DFT results

ordered In₀.₅GaAl₀.₅O₃ in Cm was studied in DFT-PBE, where its shortest bond length from Ga to its first coordination sphere equals 1.846 Å and its longest center-to-vertex distance in the Ga coordination polyhedron equals 1.907 Å. Al₆GaP₇ in Cm was studied in DFT (r2SCAN), where its shortest bond length from Ga to its first coordination sphere equals 2.369 Å and its longest center-to-vertex distance in the Ga coordination polyhedron equals 2.370 Å. Ga3Al3NP5 in Cm was studied in DFT-PBE, where its shortest bond length from Ga to its first coordination sphere equals 2.039 Å and its longest center-to-vertex distance in the Ga coordination polyhedron equals 2.428 Å. Within DFT-PBEsol, GaCoNa₂O₄ in C2/m is found to have a shortest bond length from Ga to its first coordination sphere of 2.001 Å and a longest center-to-vertex distance in the Ga coordination polyhedron of 2.006 Å. ordered CuIn₀.₇₅Ga₀.₂₅O₂ in P2/m was studied in DFT-PBEsol, where its shortest bond length from Ga to its first coordination sphere equals 1.995 Å and its longest center-to-vertex distance in the Ga coordination polyhedron equals 2.069 Å. LiCo2GaO4 in C2/m was studied in DFT-PBEsol, where its shortest bond length from Ga to its first coordination sphere equals 2.110 Å and its longest center-to-vertex distance in the Ga coordination polyhedron equals 2.110 Å. GaAl2BAs4 in Cm was studied in DFT-PBE, where its shortest bond length from Ga to its first coordination sphere equals 2.408 Å and its longest center-to-vertex distance in the Ga coordination polyhedron equals 2.540 Å. Within DFT (LDA), GaIn₂P₃ in Cm is found to have a shortest bond length from Ga to its first coordination sphere of 2.346 Å and a longest center-to-vertex distance in the Ga coordination polyhedron of 2.387 Å. Within DFT-PBE, ordered ZnGa₀.₅Al₁.₅O₄ in Cm is found to have a shortest bond length from Ga to its first coordination sphere of 1.834 Å and a longest center-to-vertex distance in the Ga coordination polyhedron of 2.070 Å. Within DFT (r2SCAN), AlGaIn₄N₆ in Cm is found to have a shortest bond length from Ga to its first coordination sphere of 1.949 Å and a longest center-to-vertex distance in the Ga coordination polyhedron of 1.970 Å. ordered In₀.₂₅Ga₀.₇₅N in Cm was studied in DFT-PBE, where its shortest bond length from Ga to its first coordination sphere equals 1.940 Å and its longest center-to-vertex distance in the Ga coordination polyhedron equals 2.042 Å. ordered Ga₁.₅Al₀.₅O₃ in Cm was studied in DFT-PBEsol, where its shortest bond length from Ga to its first coordination sphere equals 1.834 Å and its longest center-to-vertex distance in the Ga coordination polyhedron equals 2.068 Å.